Calculated properties

formula; symmetry; case; functional; remark; E_f [eV]
LiBiO3; #148; neutral bismuth vacancy, 40-atom simulation cell, with respect to the elemental phases; r2SCAN; doubtful; 9.86